Compound	System	Theory	Remark	Initial-state Ga 1s binding-energy shift (relative to its element's mean in the defect-free film) [eV]	Initial-state Ga 1s binding-energy shift (relative to the same atom without the defect) [eV]
a-Ga-Zn-O (cation ratio Ga:Zn = 5:1)	Ga atom (with a share of the trapped electrons; neighbours O at 1.90, 1.90 and 2.05 Å; nearest metal Ga at 2.55 Å; 1.69 Å from the defect) at an O vacancy (charge 0; the missing O was bonded to 3 Ga; nearest metals Ga at 1.5 Å, Ga at 1.7 Å, Ga at 2.9 Å, Ga at 3.0 Å and Zn at 3.5 Å)	r2SCAN	not checked against measurements; a learned potential made the glass; with the core hole its sign may differ	-0.06	-0.10
amorphous Ga2O3	Ga atom (bonded to 4 O; 3.93 Å from the defect) at interstitial H (charge -1; as a hydroxyl; nearest metals Ga at 2.5 Å, Ga at 2.6 Å, Ga at 2.9 Å, Ga at 3.2 Å and Ga at 3.2 Å)	r2SCAN	not checked against measurements; a learned potential made the glass; it may ionize in a larger cell; metals trap two of the electrons; without the cell's charged background, about 0.2 eV higher per unit of positive charge; with the core hole its sign may differ	-0.08	0.05